Computed values

IrSbTe (space group P21/c, No. 14)
functional: DFT-r2SCAN
states at Fermi level with spin-orbit coupling: 0.004 per eV per atom